CsH4AlO2F4 (space group C2/c), neutral H self-interstitial, calculated in a cell of 24 atoms | AM05 | computed widest gap in the density of states around E_F: 2.966 eV | computed gap between the highest occupied and lowest unoccupied levels: 2.966 eV
BaSnNb2O8(100) surface (space group C2/m), 9.0 Å thin film | HISS+SOC | computed E_g (direct): 3.632 eV